First-principles data

When a free-standing (100) film of 8 cation layers cut from tetragonal (P42/nmc) HfO2 (indexed on a 3.6 × 3.6 × 5.2 Å cell, with 1 × (O replaced by 2 F) on each face per 37 Å² cell) is calculated with r2SCAN+rVV10 (remark: not checked against measurements; it may have no barrier to the lower form; only metastable), the mean bond length in cation layer 7 (counted from the face with the higher vacuum level) is 2.159 Å and the mean bond length in cation layer 8 (counted from the face with the higher vacuum level) is 2.066 Å.

We ran r2SCAN+rVV10 on an unsupported 8-cation-layer (011) slab cleaved from ferroelectric o-ZrO2 (Pca21) (polarization along c, per 38 Å² cell: 2 H2O on each side, 1 H⁺ removed from the positive side and added to the negative side) (remark: not checked against measurements) and found that its mean bond length in cation layer 7 (counted from the polarization's positive face) is 2.144 Å and its mean bond length in cation layer 8 (counted from the polarization's positive face) is 2.121 Å.

We ran r2SCAN+rVV10 on an unsupported 8-cation-layer Hf0.5Zr0.5O2 (-111) slab cleaved from the monoclinic P21/c phase (hafnium and zirconium occupying alternate planes, 4 H2O added to each face of the 44 Å² cell) (remark: not checked against measurements; some molecules are loosely bound and turn easily; sensitive to the arrangement of H) and found that its mean bond length in cation layer 7 (counted from the face with the higher vacuum level) is 2.134 Å and its mean bond length in cation layer 8 (counted from the face with the higher vacuum level) is 2.143 Å.